Calculated properties

r2SCAN+rVV10 predicts that La₃Ga₄Ge₄(103) surface in #10 has a surface energy of 1.10 J/m2. r2SCAN predicts that the (10-10) surface of WMo7 in R-3m has a surface energy of 3.21 J/m2. r2SCAN gives Gd₃Ni₆Si₂(100) surface in #229 a surface energy of 1.61 J/m2. r2SCAN gives CrB-type ScSi(010) surface a surface energy of 1.21 J/m2. r2SCAN predicts that the (001) surface of TiNb4C4 in I4/m has a surface energy of 1.88 J/m2. Measurements on Pb (fcc, Fm-3m) find a mean surface energy of 0.61 J/m² (best value, extrapolated to 0 K). r2SCAN+rVV10 gives the (110) surface of Pb in Fm-3m a surface energy of 0.51 J/m2. r2SCAN predicts that Zr₂Ni₆Cu(20-1) surface in #12 (ISPIN = 1) has a surface energy of 2.21 J/m2. r2SCAN predicts that Tc₃Co(20-21) surface in #194 has a surface energy of 3.01 J/m2. r2SCAN+rVV10 gives Cd₅TeSe₄(11-20) surface in #160 a surface energy of 0.43 J/m2. r2SCAN+rVV10 gives PbSnS₂(112) surface in #26 a surface energy of 0.46 J/m2. r2SCAN predicts that Ru₁₆AlSi₁₅(331) surface in #225 has a surface energy of 2.09 J/m2. r2SCAN gives Y₂Mo₃O₁₂(111) surface in #32 a surface energy of 0.55 J/m2. r2SCAN predicts that Ni₅InAl₂(130) surface in #65 (ISPIN = 1) has a surface energy of 1.78 J/m2. r2SCAN predicts that the (110) surface of Ba6La2Ga4O15 in Cc has a surface energy of 0.91 J/m2. r2SCAN gives γ-ZrNiH₃(021) surface (ISPIN = 1) a surface energy of 1.36 J/m2. r2SCAN gives MgCuZn(031) surface in #74 a surface energy of 1.45 J/m2. r2SCAN predicts that Ti₂Ga(11-20) surface in #194 has a surface energy of 1.87 J/m2. r2SCAN gives the (100) surface of Zr4Cd2O in C2/m a surface energy of 1.35 J/m2. r2SCAN+rVV10 gives Ca₃Al₂As₄(100) surface in #15 a surface energy of 0.81 J/m2. r2SCAN gives the (010) surface of Cu11In9 in P2/m a surface energy of 0.93 J/m2. r2SCAN gives kesterite Cu₂BeSnSe₄(102) surface (remark: may be polar) a surface energy of 0.49 J/m2. r2SCAN predicts that Tl₇AgTi₈W₈O₄₀F₈(110) surface in #8 has a surface energy of 0.62 J/m2. r2SCAN+rVV10 predicts that Y₄TeS₂(023) surface in #63 has a surface energy of 0.95 J/m2. r2SCAN gives LiSb₃O₈(22-1) surface in #15 a surface energy of 1.29 J/m2.